Simulation summary

ZnTiO3 (space group P-1) / rigid-ion Morse (force field) / mean atomic volume: 14 Å^3/atom
Co4CuAgAl2 (space group Cmmm), +4.5% (001) biaxial strain / LDA / magnetic moment per atom: 0.6 μB per atom